First-principles data

At the r²SCAN level, ScNiGeH (P4/nmm) shows a cell volume per atom of 12 Å³ per atom.

At the r²SCAN+rVV10 level, Sc2ZrAs2Se2 (C2/m) shows a cell volume per atom of 23 Å³ per atom.

According to r²SCAN, CsIrSe2 (R-3m) has a cell volume per atom of 26 Å³ per atom.

At the r²SCAN level, Hf3Nb2Os4Pd (P4/mmm) shows a cell volume per atom of 17 Å³ per atom.